Computed values

Formula, Symmetry, System, Method, Lattice thermal conductivity within one 100 nm grain (a) [W/(m K)], Lattice thermal conductivity within one 100 nm grain (b) [W/(m K)], Lattice thermal conductivity within one 100 nm grain (c) [W/(m K)]
AlGaTe4Zn, No. 82, at 300 K, r²SCAN+rVV10, 2.9, 2.9, 3.1